First-principles data

bare Ru(0001), reaction Ru(dmbd)(CO)3 → Ru(dmbd)(CO)2* + CO* (dissociative adsorption; dmbd = 2,3-dimethylbutadiene), 1.01 nm² cell by transition-state theory on r²SCAN+rVV10 (remark: this method missed its lab check on barriers; a lower path may exist) -> log10 of the surface reaction rate constant in s⁻¹, starting from the adsorbed state, at 100 °C 11.5, log10 of the surface reaction rate constant in s⁻¹, starting from the adsorbed state, at 200 °C 11.8, log10 of the surface reaction rate constant in s⁻¹, starting from the adsorbed state, at 300 °C 12.0, log10 of the surface reaction rate constant in s⁻¹, starting from the adsorbed state, at 400 °C 12.2
rock salt GaN, at its own relaxed lattice constants by r²SCAN -> a 4.218 Å